DFT results

With r2SCAN on r2SCAN+rVV10 geometries, we obtain for a vacuum-separated HfO2 (101) slab containing 8 cation planes and constructed from the non-centrosymmetric orthorhombic structure (space group Pca2_1) (polar c axis, 1 O replaced with Cl (2 Cl per O) on each face of a 36 Å² surface cell) (remark: not checked against measurements; includes the effect of the field from its faces' net charge; it may have no barrier to the lower form; only metastable) an area-normalized excess energy ΔE/2A (average of both faces, relative to the crystal and free HCl and H2O at 0 K) of 0.906 J m⁻² and an E_rel w.r.t. bulk monoclinic P21/c, HCl(g) and H2O(g) at 0 K of 318.9 meV per cation.